{"formula": "the reaction 1/2 [NiCl2]2(g) + 2 SiH2I2(g) → NiSi(s) + SiCl2(g) + 2 H2(g) + 2 I2(g)", "xc": "ωB97M(2) with measured sublimation enthalpies and rev-vdW-DF2's formation energy of the solid", "remark": "the same calculation in ωB97M-V missed its lab check", "enthalpy of reaction at 298 K [eV]": 1.39}
{"formula": "adsorbate layer of SiH on Mo₅Si₃(110) with Si termination", "case": "slab cell with a surface area of 1.01 nm²", "xc": "RPBE//rev-vdW-DF2", "remark": "not checked against measurements; lies above a mixture of thinner and denser layers in rev-vdW-DF2", "mean reaction energy per adsorbate for forming the adlayer from SiH₄(g) and H₂(g), at 4.0 nm⁻² [eV]": -0.16}
{"formula": "N1 Nb1", "sg": "P-6m2", "case": "vacancy-assisted Co migration, substitutional on the Nb site, paired with V_Nb", "xc": "r2SCAN", "remark": "this method missed its lab check", "diffusion activation energy at constant vacancy concentration [eV]": 1.88}
{"formula": "gaseous Ru(OMe)", "case": "name: methoxoruthenium", "xc": "ωB97M-V//ωB97X-D3(BJ)", "remark": "the doublet is spin-contaminated, so the true gap may differ much", "relative electronic energy of the doublet state (quartet = 0) [eV]": 0.50}
{"formula": "gaseous SiMe3F", "case": "name: fluorotrimethylsilane", "xc": "r2SCAN-D4//ωB97X-D3(BJ)", "remark": "not checked against measurements", "vertical ionization energy [eV]": 10.39, "adiabatic IP [eV]": 9.56}
{"formula": "gaseous SnEt4", "case": "name: tetraethyltin", "xc": "ωB97M-V//ωB97X-D3(BJ)", "C 2p contribution to the orbital from which the electron is removed in vertical ionisation [%]": 65, "Sn 5p contribution to the orbital from which the electron is removed in vertical ionisation [%]": 18, "H 1s contribution to the orbital from which the electron is removed in vertical ionisation [%]": 13, "r_rms of the orbital vacated on vertical ionisation [Å]": 2.3}
{"formula": "amorphous multicomponent oxide with In, Ga and Zn cations in a mole ratio of 5:1:3", "case": "O atom (neighbours Zn at 1.98 Å (which has 4 O), In at 2.15 Å (6 O), In at 2.20 Å (6 O); 2.67 Å from the defect) at interstitial H (charge -1; as H on metal; nearest metals Zn at 1.7 Å, In at 1.8 Å, Zn at 2.6 Å, Zn at 3.1 Å and Ga at 3.2 Å)", "xc": "r2SCAN", "remark": "not checked against measurements; a learned potential made the glass; usually not the lowest form at this charge; without the cell's charged background, about 0.2 eV higher per unit of positive charge; with the core hole its sign may differ", "initial-state O 1s binding energy relative to the average for oxygen in the defect-free film [eV]": -0.46, "O 1s binding energy shift in the initial-state approximation, relative to the same atom without the defect [eV]": -0.79}
{"formula": "reaction cyclo[CH2CH2CH2CHCHCH]* → chd* + H* on N/Ti-terminated TiN(100)", "case": "chd: 1,3-cyclohexadiene", "xc": "rev-vdW-DF2", "remark": "not checked against measurements", "Δ_rE for separately adsorbed species [eV]": 1.11}
{"formula": "single V atom on free-standing graphene with a mono-H-terminated divacancy (4 rim atoms, one H each)", "case": "at the energy maximum along the penetration reaction coordinate", "xc": "r2SCAN+rVV10", "distance of the atom from the monolayer mid-plane [Å]": 0.00, "Bader charge of V [e]": 1.29, "μ_V (Hirshfeld) [μ_B]": 1.70, "total magnetisation [μ_B]": 1, "closest V–H distance [Å]": 1.90, "closest V–C distance [Å]": 2.07}
{"formula": "Mo(NtBu)2(NMe2)2 adsorbed on bare Cu(111)", "case": "coverage 0.67 per nm², intact", "xc": "r2SCAN+rVV10", "closest bonding distance of adsorbate N to surface Cu [Å]": 2.09, "largest Mo-N bond length change, adsorbed minus free molecule [Å]": 0.097, "largest C-N bond length change, adsorbed minus free molecule [Å]": 0.036}
{"formula": "gaseous MoO2(NH2)2", "case": "name: diamidodioxomolybdenum", "xc": "CCSD(T)//ωB97X-D3(BJ)", "remark": "not checked against measurements", "vertical ionization energy [eV]": 9.69, "adiabatic IP [eV]": 9.50, "AEA [eV]": 1.05, "anion vertical detachment energy [eV]": 2.07}
{"formula": "monoclinic HfO₂", "case": "Ti-for-Hf substitution (Ti_Hf), total magnetic moment 1 μB for q = +1 and 0 μB for q = 0", "xc": "HISS", "remark": "such values missed their lab check", "effective phonon energy at charge +1, +1/0 configuration coordinate [meV]": 32, "relaxation energy in charge state 0, from the equilibrium geometry of charge state +1 [eV]": 1.51, "Huang–Rhys S of the final charge state 0 after a vertical transition at the geometry of charge state +1": 40, "effective phonon energy at charge 0, +1/0 configuration coordinate [meV]": 33, "PL FWHM (0 K, electron capture, initial charge +1) [eV]": 0.58}
{"formula": "the aqueous cleavage of the Si-O bond of SiF3-OSi(OH)3 (a cluster model of SiO2) by water (helped by H3PO4)", "case": "3 further explicit waters, etchant at 1 mol/L, an alternative to the lowest path found, associative path", "xc": "r2SCAN-D4/SMD//B3LYP-D4", "remark": "this method missed its lab check; rough, as a constrained structure stands in for a saddle", "ΔG‡ at 25 °C (maximum rise in G from the reactants or any prior minimum) [kJ mol⁻¹]": 39.3}
{"formula": "the aqueous cleavage of the Si-O bond of Si(OH)3-OSi(OH)3 (a cluster model of SiO2) by water (helped by H2SO4)", "case": "3 further explicit waters, etchant at 1 mol/L, its parts already together, associative path", "xc": "r2SCAN-D4/SMD//B3LYP-D4", "remark": "this method missed its lab check", "G_rel of the reactant complex (RC) at 25 °C, with the infinitely separated reactants set to zero [kJ mol⁻¹]": -3.3, "Gibbs energy change from the separated reactants to the first intermediate (adduct) at 25 °C [kJ mol⁻¹]": 50.3, "free energy of the hydrogen-transfer transition state TS2 with respect to the isolated reactants at 25 °C [kJ mol⁻¹]": 65.7, "relative free energy at 25 °C of the adduct formed as the second intermediate, with the sum of the isolated reactants set to zero [kJ mol⁻¹]": 68.2, "Gibbs free energy of TS3 (Si-O bond cleavage and H transfer) relative to the separated reactants at 25 °C [kJ mol⁻¹]": 67.4, "free energy of the product complex with respect to the isolated reactants at 25 °C [kJ mol⁻¹]": 26.6}
{"formula": "F₂ on the 2×1 reconstructed Si(100) surface terminated by one Cl per dimer atom", "case": "molecular adsorption, coverage 0.85 nm⁻²", "xc": "HSE06-D3//r2SCAN+rVV10", "remark": "not checked against measurements; at best metastable, as a reacted form is lower in r2SCAN+rVV10", "adsorbate binding energy E_b (more negative = stronger binding) [eV]": -0.03}
{"formula": "polar Pca2₁ phase of HfO₂ with 6.25 cat.% Gd and compensating vacancies on 1.56% of O sites", "case": "single-domain (111) epitaxial film at 0% in-plane biaxial strain, single Hf₃₀Gd₂O₆₃ SQS, 1 ∥ long axis, 3 ∥ polarization defined relative to the fluorite phase", "xc": "r2SCAN+rVV10", "remark": "not checked against measurements", "substrate-clamped piezoelectric constant d33,f in the out-of-plane direction [pm/V]": -2.08}
{"formula": "the gas-phase dissociation GaMe3(SMe2)⁺ → GaMe3 + Me2S⁺", "xc": "ωB97M-V//ωB97X-D3(BJ)", "remark": "not checked against measurements", "ΔE_diss(0 K) [eV]": 1.34}
{"formula": "an isolated pair of neutral Si and Pb atoms", "case": "lowest electronic state found, classical scattering by the repulsive part of the potential, by centre-of-mass energy", "xc": "scalar-relativistic Hartree-Fock", "remark": "not checked against measurements", "σ_MT(E = 100 eV) [Å²]": 4.28, "σ_MT(E = 300 eV) [Å²]": 2.63, "σ_MT(E = 1000 eV) [Å²]": 1.40, "σ_MT(E = 3000 eV) [Å²]": 0.699}
{"formula": "hydrogenation of the surface acac ligand to Hacac* by N₂H₄*, leaving NH₂NH*, on Mo(321)", "case": "Hacac: acetylacetone (enol), acac: acetylacetonate", "xc": "RPBE//rev-vdW-DF2", "activation energy relative to the separately adsorbed reactants [eV]": 1.31}
{"formula": "gas-phase reaction AlCl2(NiPr2) → AlCl2(NHiPr) + propene", "xc": "ωB97M(2)//PBE0-D3(BJ)", "remark": "not checked against measurements", "one-step activation enthalpy at 298 K [kJ mol⁻¹]": 294.5}
{"formula": "acid dissociation [MoO₂(C₂O₄)(OH)(H₂O)]⁻ ⇌ [MoO₃(C₂O₄)(H₂O)]²⁻ + H⁺ in aqueous solution", "case": "ligand, in any protonation state: oxalate", "xc": "r2SCAN-D4/SMD//B3LYP-D4 with 12 explicit outer waters", "remark": "the same calculation in ωB97M-V/SMD missed its lab check; the method's mean absolute error on like measurements is 2.6 log units", "−log K_a at 25 °C": 1.0}
{"formula": "the reaction Mo(N(CH3)2)3N* → Mo(N(CH3)2)2N* + N(CH3)2* on Mo/N-terminated β-Mo2N(001)", "xc": "harmonic transition-state theory on RPBE//rev-vdW-DF2", "200 °C forward rate constant, log10(k/s⁻¹)": 7.3, "300 °C forward rate constant, log10(k/s⁻¹)": 8.3, "400 °C forward rate constant, log10(k/s⁻¹)": 9.1, "common logarithm of the rate constant of the back reaction in s⁻¹ per site, at 300 °C and unit coverages": 9.0}
{"formula": "O2 Zr1", "sg": "P4₂/nmc", "case": "C in an interstitial position (Cᵢ)", "xc": "HSE06", "nearest-neighbour C–O distance, charge state +4 [Å]": 1.37, "nearest-neighbour C–O distance, charge state +2 [Å]": 1.28, "nearest-neighbour C–O distance, charge state 0 [Å]": 1.43}
{"formula": "a-InGaZnO₄ at a low density of 5.53 g/cm³", "case": "In atom (neighbours O at 2.10, 2.11 and 2.13 Å; nearest metal Zn at 3.08 Å; 2.24 Å from the defect) with the most spin in its sphere at an O vacancy holding one H (charge 0; as H on metal; the missing O was bonded to 1 In, 1 Ga and 2 Zn; nearest metals Ga at 1.9 Å, Zn at 2.0 Å, In at 2.2 Å, Zn at 2.7 Å and Ga at 3.5 Å)", "xc": "HSE06 on r2SCAN geometries", "remark": "a learned potential made the glass; it may ionize in a larger cell; this form is never the stable one in HSE06", "spin-up minus spin-down s-electron count in the atomic PAW sphere [electrons]": 0.238, "l = 1 projected spin population in the atom's PAW augmentation sphere [electrons]": 0.082, "d-projected spin population within the atomic PAW sphere [electrons]": 0.000}